First-principles data

GFN1-xTB (tight binding) predicts that Sn substituting for Ge (site 4 of 8) in Ge11Si (C2) (1 in 33) has a calculated gap between filled and empty levels of 0.000 eV.
B3LYP predicts that NaSr2RuO6 (P21/c) has a calculated gap between filled and empty levels of 1.421 eV and a largest spin moment on one atom of 0.557 μB.
DFT (PBEsol) predicts that CdZn5S5Te (P3m1) has a calculated gap between filled and empty levels of 0.071 eV.
DFT (PBEsol) predicts that a Sn-on-In substitution (site 4 of 4) in triclinic In4AlAsSb4 (P1) (1 in 12) has a calculated gap between filled and empty levels of 0.000 eV.